Si3Ge (space group P-4m2) in which Sn replaces 0.521% of the Si atoms (1.9×10²⁰ cm⁻³), ordered alloy host, neutral periodic dopants, site surrounded by 2 Si and 2 Ge, undoped r2SCAN lattice kept, Wyckoff site symmetry mm2, no SOC by TASK on r2SCAN geometries (remark: not checked against measurements; another form is close in energy, and other methods may prefer it) => shift of the valence band edge on doping (aligned at the host's cores) 0.009 eV, spectral weight kept by the valence band edge 99 %, share of the valence band edge on Sn 1.0 %, shift of the conduction band edge on doping (aligned at the host's cores) 0.000 eV, spectral weight kept by the conduction band edge 100 %, share of the conduction band edge on Sn 0.4 %